First-principles data

Hf2CoIn [P4/mmm] by r2SCAN meta-GGA => ρ_calc 11.78 g/cm³, energy above the convex hull of competing phases 79 meV atom⁻¹, cohesive energy Ec 5.23 eV per atom, electronic density of states at the Fermi level N(EF) 0.63 per eV per atom
Na4As3 [Cmcm] by r2SCAN+rVV10 => ρ_calc 3.17 g/cm³, energy above the convex hull of competing phases 5 meV atom⁻¹, cohesive energy Ec 2.47 eV per atom, electronic density of states at the Fermi level N(EF) 0.15 per eV per atom
LaPd2Al3 [P6/mmm] by r2SCAN meta-GGA => ρ_calc 6.44 g/cm³, energy above the convex hull of competing phases -41 meV atom⁻¹, cohesive energy Ec 4.70 eV per atom, electronic density of states at the Fermi level N(EF) 0.42 per eV per atom
Al4FeSi [I4/mcm] by r2SCAN meta-GGA => ρ_calc 3.56 g/cm³, energy above the convex hull of competing phases 34 meV atom⁻¹, cohesive energy Ec 4.08 eV per atom, electronic density of states at the Fermi level N(EF) 0.08 per eV per atom
CaTm2O4 [Fd-3m] by HSE06 hybrid DFT => ρ_calc 6.95 g/cm³, energy above the convex hull of competing phases 30 meV atom⁻¹
Cd2Rb2Si2O7 [P-31m] by r2SCAN+rVV10 => ρ_calc 5.40 g/cm³, energy above the convex hull of competing phases 6 meV atom⁻¹, cohesive energy Ec 4.92 eV per atom
Be2ZnS3 [Fdd2] by r2SCAN meta-GGA => ρ_calc 3.11 g/cm³, energy above the convex hull of competing phases 19 meV atom⁻¹, cohesive energy Ec 4.11 eV per atom
BaPd2S4 [P21/m] by r2SCAN+rVV10 => ρ_calc 5.16 g/cm³, energy above the convex hull of competing phases -19 meV atom⁻¹, cohesive energy Ec 4.34 eV per atom
W2B [I4/m] by r2SCAN meta-GGA => ρ_calc 17.08 g/cm³, energy above the convex hull of competing phases -14 meV atom⁻¹, cohesive energy Ec 7.64 eV per atom, electronic density of states at the Fermi level N(EF) 0.52 per eV per atom; vs experiment: W2B (I4/mcm): density 17.13 g/cm³ (X-ray density)
Zn2GeO4 [Pnma] by r2SCAN meta-GGA => ρ_calc 4.82 g/cm³, energy above the convex hull of competing phases 42 meV atom⁻¹, cohesive energy Ec 4.28 eV per atom; vs experiment: Zn2GeO4 (hexagonal, R-3): density 4.82 g/cm³
BiScS3 [Pnma] by rev-vdW-DF2 => ρ_calc 5.22 g/cm³, energy above the convex hull of competing phases 19 meV atom⁻¹
Ti2Sc2O7 [C2/m] by r2SCAN+rVV10 => ρ_calc 3.46 g/cm³, energy above the convex hull of competing phases 25 meV atom⁻¹, cohesive energy Ec 7.07 eV per atom
eulytite (Bi4Si3O12) by r2SCAN+rVV10 => ρ_calc 6.87 g/cm³, energy above the convex hull of competing phases -18 meV atom⁻¹, cohesive energy Ec 5.32 eV per atom; vs experiment: density 6.6 g/cm³ (eulytite)
OsSm6O12 [R-3] by r2SCAN meta-GGA => ρ_calc 7.74 g/cm³, energy above the convex hull of competing phases -2 meV atom⁻¹
ZrGe2O6 [P-31m] by r2SCAN+rVV10 => ρ_calc 5.91 g/cm³, energy above the convex hull of competing phases 40 meV atom⁻¹, cohesive energy Ec 5.98 eV per atom
Ti2PbCaO6 [Pmc21] by r2SCAN meta-GGA => ρ_calc 6.14 g/cm³, energy above the convex hull of competing phases 21 meV atom⁻¹, cohesive energy Ec 6.11 eV per atom
Sc5AsTe5 [C2/m] by r2SCAN meta-GGA => ρ_calc 5.36 g/cm³, energy above the convex hull of competing phases 47 meV atom⁻¹, cohesive energy Ec 4.56 eV per atom, electronic density of states at the Fermi level N(EF) 0.44 per eV per atom
Ta5Se2 [I4/mmm] by optB86b-vdW => ρ_calc 13.43 g/cm³, energy above the convex hull of competing phases 3 meV atom⁻¹, electronic density of states at the Fermi level N(EF) 0.64 per eV per atom
YNi2B2C [I4/mmm] by r2SCAN meta-GGA => ρ_calc 6.19 g/cm³, energy above the convex hull of competing phases -29 meV atom⁻¹, cohesive energy Ec 6.12 eV per atom, electronic density of states at the Fermi level N(EF) 0.55 per eV per atom
CdSb2 [P-3m1] by r2SCAN+rVV10 => ρ_calc 7.12 g/cm³, energy above the convex hull of competing phases 108 meV atom⁻¹, cohesive energy Ec 2.24 eV per atom, electronic density of states at the Fermi level N(EF) 0.411 per eV per atom
SrBa3O4 [Pm-3m] by r2SCAN meta-GGA => ρ_calc 5.74 g/cm³, energy above the convex hull of competing phases 36 meV atom⁻¹, cohesive energy Ec 5.19 eV per atom
CaLi4P2 [R-3m] by r2SCAN meta-GGA => ρ_calc 1.86 g/cm³, energy above the convex hull of competing phases 4 meV atom⁻¹, cohesive energy Ec 3.13 eV per atom
Sr4OF6 [P42/nmc] by r2SCAN meta-GGA => ρ_calc 4.13 g/cm³, energy above the convex hull of competing phases 36 meV atom⁻¹, cohesive energy Ec 5.37 eV per atom
Pb6Te5 [C2/m] by r2SCAN+rVV10 => ρ_calc 8.16 g/cm³, energy above the convex hull of competing phases 130 meV atom⁻¹, cohesive energy Ec 3.15 eV per atom, electronic density of states at the Fermi level N(EF) 0.13 per eV per atom